1. Ho₂MgTiO₆ (P2₁/c, #14): DFT (r2SCAN) a-axis lattice thermal conductivity at room temperature (r2SCAN, phonon BTE) 5.23 W/m-K, κ_L along b at room temperature (r2SCAN, phonon BTE) 4.96 W/m-K, κ_L,c(300 K) from DFT (r2SCAN) + phonon BTE 5.00 W/m-K, κ-weighted median phonon MFP (r2SCAN, BTE, 300 K) 61.5 nm, r2SCAN-BTE orientationally averaged lattice thermal conductivity at room temperature in the isotopically pure limit 5.02 W/m-K, four-phonon (4ph) share of scattering among the phonons responsible for heat transport at room temperature from the Peierls–Boltzmann equation in r2SCAN 9.2 %